Computed values

At the PBEsol+D3(BJ) level, TeAsCl in P3m1 shows a volume of 24.5 Å³/atom. At the rVV10 level, Si$_{3}$H$_{10}$Cl$_{2}$N$_{2}$O$_{4}$ in P$\bar{1}$ (remark: without LO-TO splitting) shows a highest zone-center phonon of 3369 cm-1.